compound & case & theory & remark & result \\
\hline
a-In-Zn-O (cation ratio In:Zn = 1:2) & O atom (bonded to 1 In and 3 Zn at 1.94 to 2.26 Å), sample 1, generated by quenching, no defect introduced & LAK on r2SCAN geometries & such values missed their lab check; a learned potential made the glass & ¹⁷O quadrupolar coupling constant C_Q 2.79 MHz \\
4H-CSi & Ti atom occupying a Si lattice site, 4H polytype, charge -1, spin 1/2, on the quasi-cubic site of Si, about C1 symmetry, nucleus: Ti with 4 C at 2.02 to 2.12 Å, part of the defect and with the most spin & DD-PBE0 on HSE06 geometries & not fully relaxed; sensitive to the k-mesh & Voronoi spin population of the atom 0.757 electrons \\